We ran r2SCAN on Ca2LuY2Co5C5 (space group P-4m2, no. 115) and found that its mean atomic volume is 15.4 Å³ per atom.

When V3NiSb5 (space group P1) is calculated with r²SCAN+rVV10, the net magnetic moment μ is 0.00 Bohr magnetons per atom.

When LiMg2Fe3O4(BO3)2 (space group Pbam, no. 55) is calculated with r²SCAN+U, the mean atomic volume is 9.5 Å³ per atom.

When ZnFe2S4 (space group Pc, no. 7) is calculated with r2SCAN, the modulus of rigidity is 21 GPa and the E-modulus is 53 GPa.

When AlC (space group R-3m, no. 166) (compare: mixture) is calculated with BEEF-vdW, the E_f (BEEF-vdW) is -0.034 eV atom⁻¹, the BEEF-vdW ensemble standard deviation of the formation energy is 0.225 eV atom⁻¹, the ensemble uncertainty of the reaction energy for formation from the competing phases is 29 meV/atom and the share of ensemble functionals that energetically favor it over the mixture of competing phases is 2 %.

We ran HSE06 on LiBe4In4Al5Si6N20 (space group Pc, no. 7) and found that its calculated direct gap E_g^dir is 4.67 eV, its mass per unit volume is 4.42 g/cm³ and its energy relative to the most stable decomposition products is 67 meV/atom.

When Cu9Ta10F60 (space group I4/m, no. 87) is calculated with r²SCAN+U, the mean atomic volume is 24.5 Å³ per atom.

When BiInO3 (space group Pna21, no. 33) is calculated with r2SCAN, the modulus of rigidity is 48 GPa and the E-modulus is 125 GPa.

When WBi3 (space group Cmce) is calculated with r²SCAN+rVV10, the mean atomic volume is 29.3 Å³ per atom.

We ran r2SCAN on Ba2PbWO6 (space group Fm-3m, no. 225) and found that its mean atomic volume is 16.4 Å³ per atom.

When LaTi7O12 (space group P1, no. 1) is calculated with r²SCAN+U, the mass per unit volume is 5.02 g/cm³.

When CoAlCrBSe6 (space group P-1, no. 2) is calculated with r²SCAN+rVV10, the mean atomic volume is 20.0 Å³ per atom.